DFT results

Ni$_3$Rb$_2$S$_4$ (1 1 0) (space group Fmmm), d$_{slab}$ = 7.5 Å
functional: HISS
electron affinity (EA): 3.24 eV